DFT results

formula; space group; case; theory; result
TiMoCu2; Pmn21; (100) surface, 8.8 Å film; PBE; electron work function 4.51 eV
BiNaSSe; R3m, #160; -; r2SCAN+D4; electron effective mass 0.23 mₑ
InGa2PAs2; P3m1; Zn substituting for In, 1 in 4; r2SCAN; energy of substitution 0.21 eV
Sr3As4; Fdd2, #43; -; SevenNet-l3i5 (machine-learned potential); formation energy per atom -0.96 eV per atom